* KNa2NiF5 in P4/mbm, #127: PBE+U volume 14 Å³ per atom
* wurtzite SiGe in P6_3mc, #186: PBE volume 22 Å³ per atom
* In5AlN6 in R3, #146: r²SCAN volume 15 Å³ per atom
* Heusler Ni2MnGe in Fm-3m, at 3 GPa: r²SCAN volume 12 Å³ per atom
* MnCo3 in Pm-3m: PET-OMat-S (machine-learned potential) volume 10 Å³ per atom
* AuCuSn2 in P-3m1, #164, +1% (0001) biaxial strain: RPBE volume 23 Å³ per atom
* Cs3PtF5 in P4/mbm, #127: PBE volume 25 Å³ per atom
* AgNiAsBr in R3m, #160, pressure: 1.5 GPa: MACE-MPA-0 (machine-learned potential) volume 20 Å³ per atom
* LuYOsMg in F-43m, #216: PBEsol volume 21 Å³ per atom
* YSc2In2N5 in R-3m, #166, uniaxial [1-100] strain of -1%: MACE-MPA-0+D3(BJ) (machine-learned potential) volume 12 Å³ per atom
* SrFe2HfO6 in P4/mmm, #123: MACE-MPA-0 (machine-learned potential) volume 12 Å³ per atom
* MgScGaSnN4 in Pm, #6: PBEsol volume 13 Å³ per atom
* Cu2ZrBi2 in P-3m1: PBEsol volume 23 Å³ per atom
* PbCaO2 in Pmma, #51: MACE-MPA-0 (machine-learned potential) volume 17 Å³ per atom
* V6GaSn4 in R-3m, #166: PBE volume 18 Å³ per atom
* CdHgS2 in P3m1, #156, uniaxial [0001] strain of -2%: PET-MAD-S 1.6 (machine-learned potential) volume 26 Å³ per atom